DFT results

hcp Co (P63/mmc)
functional: GGA-PBEsol
minimum optical phonon frequency ω_min at the Γ point (imaginary modes negative): 163.6 1/cm

moissanite-6H (silicon carbide), +0.8% biaxial strain parallel to (0001)
functional: GGA-PBEsol
minimum optical phonon frequency ω_min at the Γ point (imaginary modes negative): 139.8 1/cm
average κ_L at 300 K: 317.9 W/m·K
basal-plane (⊥ c) lattice thermal conductivity at T = 300 K: 360.4 W/m·K
c-axis κ_lat at 300 K: 232.9 W/m·K
isotopically pure lattice thermal conductivity κ_pure at 300 K, averaged over x, y and z: 355.6 W/m·K
measured: SiC (6H, P63mc): thermal conductivity = 4.9 W/(cm K) (single crystal, in the basal plane, 300 K, n-type, N impurity 1e17 per cm3, longitudinal heat flow); unstrained SiC (6H, P63mc): thermal conductivity = 4.9 W/(cm K) (300 K), thermal conductivity = 273 W/(m K) (single crystal, along c, 300 K, semi-insulating)